Calculated properties

Ga2Ag2TeS3 (C2) was studied in GGA-PBEsol, where its heat of formation equals -0.43 eV per atom.

the hafnium niobium ruthenium nitride HfNb2RuN4 (P3m1) was studied in r²SCAN, where its density equals 9.826 g/cm³, its average distance from each atom to its closest neighbor equals 2.137 Å, its unit-cell edge length a equals 3.049 Å, its cell length c equals 10.94 Å and its average nearest-neighbor distance at the 6-coordinate Ru site equals 2.285 Å.

Within HSE, L12 InPt3 (Pm-3m) (+3.6% strain along [001], no Poisson relaxation) is found to have a lowest zone-centre optic mode frequency (negative when imaginary) of 89.53 cm^-1.

Within optB86b-vdW, GaAlMg2Li2O6 (C2) (remark: doubtful) is found to have a directionally averaged hole effective mass (harmonic mean) of 1.249 m0.

the hafnium ruthenium rhodium boride HfRuRh2B (P4/mmm) was studied in revTPSS, where its DOS near E_F (about ±0.2 eV) equals 0.568 states/eV per atom.

Within HISS, Ge3Si2 (I41/amd) is found to have a computed minimum direct band gap of 1.170 eV.

the Nb-Fe compound Nb2Fe (I4/mcm) was studied in MACE-MPA-0 (machine-learned potential), where its arithmetic mean of the Voigt and Reuss shear moduli equals 55.49 GPa, its modulus of elasticity (Hill average) equals 151.5 GPa, its second-order elastic constant C11 equals 268.4 GPa, its second-order elastic constant C12 equals 155.9 GPa, its second-order elastic constant C13 equals 142.9 GPa and its second-order elastic constant C33 equals 271.5 GPa.

Within GGA-PBEsol, YAu3P (I4mm) is found to have a lowest zone-centre optic mode frequency (negative when imaginary) of 52.65 cm^-1.